Simulation summary

Crystal & Symmetry & Functional & Result \\
\hline
BaRhPO6 & P312 & optPBE-vdW & incompressibility 110 GPa \\
Cd4MgBeS2Se4 & Cm & r2SCAN+rVV10 & volume per atom 24.8 A^3/atom \\
Ta3Ir2NiZnAl2 & Amm2 & HSE12s & calculated bandgap 0.00 eV \\
Sr2As2O2Te2Se & C2/m & GW (G0W0@r2SCAN) & calculated bandgap 1.26 eV \\